Computed values

r2SCAN+SOC run on cubic CuSnSb (F-43m), (110)-oriented surface, t_film = 11.4 Å finished: electron work function = 4.4 eV
r2SCAN+SOC run on C40 NbGe2, (0001)-oriented surface, t_film = 6.8 Å finished: electron work function = 4.3 eV
r2SCAN meta-GGA run on tetragonal LaAg3Al (I4mm), (100)-oriented surface, t_film = 4.3 Å finished: electron work function = 3.7 eV
HSEsol run on Hf3Zr2Se10, neutral vacancy on the Se sublattice (site 3 of 5) in a sheet, 30 atoms per supercell (remark: doubtful) finished: electron work function = 4.8 eV
r2SCAN meta-GGA run on V5Mo2, (100)-cut slab, thickness ≈ 9 Å, indexed as {332} in the underlying cubic cell finished: electron work function = 3.8 eV
HSE06 hybrid DFT run on orthorhombic ScRhSi3 (Cmmm), (100)-oriented surface, t_film = 7.8 Å finished: electron work function = 4.7 eV
HISS run on monoclinic TaMo (C2/m), (100)-oriented surface, t_film = 15.9 Å finished: electron work function = 3.9 eV
r2SCAN+rVV10 run on LiMgPtSb (F-43m), (110) surface, 4.6 Å film finished: electron work function = 3.5 eV
r2SCAN meta-GGA run on cubic IrNiSi (F-43m), (110)-oriented surface, t_film = 15.4 Å finished: electron work function = 5.0 eV
r2SCAN meta-GGA run on hexagonal CaY2Cu6 (P6/mmm), (10-10)-oriented surface, t_film = 6.3 Å finished: electron work function = 3.7 eV
r2SCAN meta-GGA run on InAlTe3 (R3m), sheet, 1 layer (remark: doubtful) finished: electron work function = 5.4 eV
HSE06 hybrid DFT run on orthorhombic Pd8GaGe2 (Immm), (001)-oriented surface, t_film = 17.4 Å finished: electron work function = 4.9 eV
HSE06 hybrid DFT run on hexagonal CrNi5 (P-62m), (10-10)-oriented surface, t_film = 14.7 Å (remark: doubtful) finished: electron work function = 4.0 eV
HSE06 hybrid DFT run on tetragonal Fe3Co2Pd (P4/mmm), (110)-oriented surface, t_film = 7.7 Å finished: electron work function = 4.7 eV
HSE06 hybrid DFT run on rhombohedral Pd8AuSn6 (R-3), (11-20)-oriented surface, t_film = 7.8 Å finished: electron work function = 4.4 eV
DFT (PBEsol) run on LiMgPdSn-type TiFeCoSn, (110)-oriented surface, t_film = 4.2 Å finished: electron work function = 4.2 eV